HSE06-D3(BJ)//r2SCAN+rVV10 with a ωB97M-V cluster correction gives the etch step (*O)2SiF2 + CF4(g) → (*O)SiF3 + *OCF3 (CF4 breaking the Si-O back bond; once the site has reacted with 1 HF) on amorphous SiO2 with 4.1 F per nm² (at the Si that starts bonded to F at 1.56, F at 1.57, O at 1.60 and O at 1.60 Å, whose 1.60 Å bond breaks, 1.45 nm² cell) (remark: r2SCAN+rVV10 missed its lab check on barriers; one patch of a glass that a learned potential made; one site of one small amorphous model; the surface is metastable, as it has a lower form) an intrinsic activation barrier (referenced to the adsorbed reactants) of 3.31 eV, a ΔE‡ measured from the separated reactants of 3.12 eV, a backward barrier of 3.34 eV and a largest energy rise from any state to a later one on the reaction profile (overall barrier) of 3.31 eV.
PBEsol ΔSCF on r2SCAN+rVV10 geometries gives a C atom (bonded to 3 H and Al; one of 2 alike) of intact adsorbed AlMe2(OiPr) on F-terminated m-HfO2(-111) (18.3 F nm⁻²) (coverage 0.76 per nm²) (remark: not checked against measurements; the surface is metastable, as it has a lower form; a bond of the surface opens) a ΔE_B(C 1s) relative to gaseous Me2AlOiPr (reference C bound to 3 H and Al) of -0.18 eV.
HSE06 gives an O vacancy with added H and F near the interface of monoclinic HfO2(001) on amorphous SiO2 (0.7 Å into the monoclinic HfO2 from interface 1) (remark: one site in one model; this method missed its lab check) a +2/0 transition energy with respect to the valence-band top of monoclinic HfO2 of 3.64 eV.
harmonic transition-state theory on optB88-vdW//rev-vdW-DF2 gives the reaction Ir(acac)3* → Ir(CH3C(O)CC(CH3)O)(acac)2* + H* on Ir(211) precovered with 5.5 H per nm² (1.82 nm² cell, acac: acetylacetonate) (remark: the same calculation in rev-vdW-DF2 missed its lab check on clean surfaces' barriers; any barrier to entering the layer is left out; may be too fast, as any rise to the separated fragments isn't counted) a log10(reaction probability per collision from the gas) at 300 °C, site blocking by the layer ignored of 0.0.